DFT results

Crystal; Space group; Functional; ρ_calc [g/cm^3]; Average distance from each atom to its closest neighbor [Å]; Cell length a [Å]; Unit-cell edge length b [Å]; Cell parameter along the c axis [Å]; β angle of the conventional unit cell [deg]
AgCu2Ni; P2/m; PBEsol; 9.784; 2.573; 4.459; 2.633; 8.639; 100.6